{"compound": "BaLaMn2S5", "space_group": "P4/mmm", "system": "neutral missing S atom (V_S) (site 1 of 2), 36-atom cell", "method": "r²SCAN+rVV10", "remark": "not the ground state", "density of electronic states g(E) within roughly 0.4 eV on either side of the Fermi level [states/eV per atom]": 0.117, "near-E_F spin polarization [%]": 7.38, "total spin moment per cell [μ_B]": 37.9, "largest single-site spin moment (m_max) [μ_B]": 4.266}
{"compound": "Zn2SnAs3", "space_group": "Cc", "method": "PET-MAD-S 1.6 (machine-learned potential)", "G_VRH [GPa]": 20.33, "isotropic Young's modulus in the Voigt–Reuss–Hill (VRH) scheme [GPa]": 54.71, "Poisson's ratio (Hill)": 0.345, "longitudinal wave speed c_L in a polycrystal [km/s]": 3.975, "aggregate shear-wave velocity V_S [km/s]": 1.932, "Debye temperature Θ_D from the average sound velocity [K]": 223.8}
{"compound": "Pb2SeO4F2(110)", "space_group": "C2/c", "system": "8.7 Å film", "method": "DFT (PBEsol)", "surface formation energy [J/m2]": 0.26}
{"compound": "Ti2ZnO", "space_group": "Cmcm", "system": "(001) surface, 4.1 Å film", "method": "PBEsol+DMFT", "largest local d moment surviving at long times in the paramagnet [μ_B]": 0.401, "highest instantaneous on-site magnetic moment of the d electrons [μ_B]": 1.679, "quasi-particle mass in units of the bare band mass": 1.362}
{"compound": "Cu3In2", "space_group": "P-3m1", "system": "(0001) surface, 10.8 Å film", "method": "r²SCAN+rVV10", "work function Φ [eV]": 4.19}
{"compound": "Y4Rh3Pt", "space_group": "P4/mmm", "system": "Al-for-Pt substitution (Al_Pt), 1 in 4", "method": "r2SCAN meta-GGA", "density of electronic states g(E) within roughly 0.4 eV on either side of the Fermi level [states/eV per atom]": 0.497}
{"compound": "gallium monophosphide (GaP)", "system": "Na-for-Ga substitution (Na_Ga), 6.25% Na", "method": "TASK", "remark": "doubtful: the moment doesn't fit the electron count, so bands are partly filled on this k-mesh", "total spin moment per cell [μ_B]": 0.889, "largest single-site spin moment (m_max) [μ_B]": 0.083}
{"compound": "Sb6SeTe8", "space_group": "C2/m", "method": "PET-OMat-S+D3(BJ) (machine-learned potential)", "G_VRH [GPa]": 14.99, "isotropic Young's modulus in the Voigt–Reuss–Hill (VRH) scheme [GPa]": 37.97, "Poisson's ratio (Hill)": 0.266}
{"compound": "LiNbO3-type MgTiO3", "space_group": "R3c", "system": "Sr substituting for Ti, 1 in 8", "method": "DFT (PBEsol)", "total spin moment per cell [μ_B]": 2, "largest single-site spin moment (m_max) [μ_B]": 0.394}
{"compound": "CrFe2Pd8", "space_group": "C2/m", "system": "(100) surface, 13.2 Å film", "method": "r2SCAN meta-GGA", "remark": "not the ground state", "surface formation energy [J/m2]": 1.90}
{"compound": "Ir3Zn2", "space_group": "R-3m", "method": "HSE06 hybrid DFT", "calculated band gap [eV]": 0.00}
{"compound": "Ta2AlC MAX phase", "space_group": "P63/mmc", "system": "Ag-for-Ta substitution (Ag_Ta), 1 in 16", "method": "r2SCAN meta-GGA", "lattice parameter along the a axis [Å]": 3.078, "lattice constant c [Å]": 14.03, "avg. dopant–NN distance (3 neighbors) [Å]": 2.555, "relative change in volume per atom [%]": 0.727}
{"compound": "Sc2Zr2O7", "space_group": "C2/m", "system": "(010) surface, 4.4 Å film", "method": "rSCAN", "conduction band minimum below the vacuum level [eV]": 2.41}
{"compound": "ZrPt5Zn4", "space_group": "P4/mmm", "system": "neutral missing Pt atom (V_Pt) (site 2 of 3), 40-atom cell, from the pure elements", "method": "r2SCAN meta-GGA", "defect formation energy [eV]": 2.31}
{"compound": "Au7In2Ga2", "space_group": "C2/m", "method": "DFT-LDA", "density of electronic states g(E) within roughly 0.4 eV on either side of the Fermi level [states/eV per atom]": 0.285}
{"compound": "YRh5SnP2", "space_group": "P4/mmm", "system": "neutral N at an interstitial site (N_i), 36-atom cell", "method": "r²SCAN+rVV10", "density of electronic states g(E) within roughly 0.4 eV on either side of the Fermi level [states/eV per atom]": 0.389}
{"compound": "Zr4RuRh(101)", "space_group": "P4/mmm", "system": "6.2 Å film", "method": "DFT (PBEsol)", "surface formation energy [J/m2]": 2.04}
{"compound": "Sb6STe8", "space_group": "Cm", "method": "rVV10", "volume [Å³ per atom]": 33.3}
{"compound": "MgMnAu2(110)", "space_group": "P4/mmm", "system": "11.3 Å film", "method": "r2SCAN meta-GGA", "work function Φ [eV]": 4.26}
{"compound": "Sc2HfIn(110)", "space_group": "P4/mmm", "system": "6.9 Å film", "method": "HSE06 hybrid DFT", "work function Φ [eV]": 3.76}
{"compound": "Cs2TcBr6(110)", "space_group": "Fm-3m", "system": "11.1 Å film", "method": "optB88-vdW", "calculated band gap [eV]": 0.00}
{"compound": "MnRe5Cd2Ge4", "space_group": "Cmmm", "method": "HISS", "remark": "not the ground state", "calculated band gap [eV]": 0.00}
{"compound": "NiVO4", "space_group": "Imma", "system": "Ta-for-vanadium substitution (Ta_V), 1 in 6", "method": "HSE06 hybrid DFT", "calculated largest spacing between adjacent energy levels near the Fermi level [eV]": 1.648, "calculated ε(lowest unoccupied) − ε(highest occupied) [eV]": 1.648, "total spin moment per cell [μ_B]": 5.998, "largest single-site spin moment (m_max) [μ_B]": 0.925}
{"compound": "Co2CuSi2", "space_group": "P4/mbm", "system": "Rh substituting for Co, 1 in 12", "method": "DFT (PBEsol)", "ΔE_sub [eV]": -0.10}
{"compound": "LaPtPdIn", "space_group": "R3m", "system": "(11-20) surface, 6.9 Å film", "method": "HSE06 hybrid DFT", "density of electronic states g(E) within roughly 0.2 eV on either side of the Fermi level [states/eV per atom]": 0.515}
{"compound": "TiNi3Si4", "space_group": "Pm", "system": "neutral Ti interstitial (Ti_i), 32-atom cell", "method": "vdW-DF2", "remark": "doubtful: a label or description may not fit the structure that was computed", "density of electronic states g(E) within roughly 0.4 eV on either side of the Fermi level [states/eV per atom]": 0.506}
{"compound": "iridium(IV) fluoride (IrF4)", "space_group": "Fdd2", "system": "(100) surface, 14.0 Å film", "method": "DFT-LDA", "remark": "doubtful: it includes the strain energy of another functional's geometry", "surface formation energy [J/m2]": 1.24}
{"compound": "KEuPdO3", "space_group": "C2/m", "system": "(100) surface, 18.9 Å film", "method": "HISS", "largest single-site spin moment (m_max) [μ_B]": 5.971}
{"compound": "Mg6LaSc", "space_group": "P4/mmm", "system": "Zr-for-Sc substitution (Zr_Sc), 1 in 4", "method": "r2SCAN meta-GGA", "density of electronic states g(E) within roughly 0.4 eV on either side of the Fermi level [states/eV per atom]": 0.508}
{"compound": "Ir2In3", "system": "thin (0001)-oriented layer, about 11 Å thick", "method": "v2-sregTM", "density of electronic states g(E) within roughly 0.2 eV on either side of the Fermi level [states/eV per atom]": 0.548}
{"compound": "TiRuRhIn(110)", "space_group": "F-43m", "system": "4.4 Å film", "method": "r²SCAN+SOC", "remark": "doubtful: it includes the strain energy of another functional's geometry", "surface formation energy [J/m2]": 1.83}
{"compound": "bismuth orthoniobate (BiNbO4)", "space_group": "Cmc21", "system": "(110) surface, 7.6 Å film", "method": "HLE17", "conduction band minimum below the vacuum level [eV]": 5.56}